Simulation summary

1. five-coordinate site of ScF3(100), ligand transfer F* + BCl3 → Cl* + BFCl2, which hands Cl to a top Sc atom (originally bonded to 5 F), 1.62 nm² cell: ωB97M-V//r²SCAN+rVV10 (remark: r2SCAN+rVV10 missed its lab check on barriers; a higher saddle may lie on the way; a lower path may exist; the saddle covers only part of the step) reverse activation energy from the adsorbed products 0.89 eV
2. the gas-phase dissociation OF2 → OF + F: B2GP-PLYP-D3(BJ)//ωB97X-D3(BJ) (remark: not checked against measurements) BDE(0 K) 1.47 eV
3. gas-phase negative ion formation via e⁻ + SOF4 → SOF3 + F⁻: B2GP-PLYP-D3(BJ)//ωB97X-D3(BJ) (remark: not checked against measurements) E_th (thermochemical, 0 K) 0.22 eV
4. diamond cubic Si in Fd-3m, interstitial N, charge 0, spin 1/2, about Cs symmetry, nucleus: Si with 4 Si at 2.36 to 2.45 Å, 5.66 Å from the atom with the most spin: r²SCAN on HSE06 geometries (remark: the isotropic part lacks core polarization) isotropic part of the ²⁹Si hyperfine tensor -94.3 MHz, axial spin-dipolar term b of the ²⁹Si A-tensor (A∥ = a_iso + 2b) -6.68 MHz
5. monoclinic HfO2 in P21/c, interstitial Co, net spin 1 μB at charge +2 and 2 μB at charge +1: r2SCAN meta-GGA (remark: a lower electronic state was found; such barriers missed their lab check, and real ones can be far lower) Marcus barrier height for electron trapping at the defect with charge +2 0.24 eV
6. bare Ru(0001), Al atom (bonded to 2 C, and to 3 Ru of the surface) of intact adsorbed AlHMe2, coverage 0.99 per nm²: r²SCAN+rVV10 (remark: at best metastable, as a reacted form is lower) Al–C bond length 1.99 Å, shortest Al–Ru bond length to the surface 2.47 Å, maximum bond length r_max(Al–Ru_surf) 2.52 Å, z − z(top heavy atom of the adsorbate-free surface) 1.9 Å
7. tetragonal P42/nmc HfO2 with Ti substituting 6.25% of the cations, clamped to the polar phase's (001) plane at -3% biaxial strain, in its own lowest orientation, one quasi-random Hf30Ti2O64 cell: r2SCAN meta-GGA (remark: not checked against measurements; the tetragonal cell is distorted, and is tetragonal only on average) average high-frequency dielectric constant ε_∞ 4.76
8. single W vacancy at the bcc-W(211) surface, in a larger cell of 165 sites, ideal cut: RPBE (remark: the same calculation in r2SCAN missed its lab check on pure metals' adatoms) activation energy for migration along [-111] 1.37 eV, migration barrier perpendicular to [-111] 2.07 eV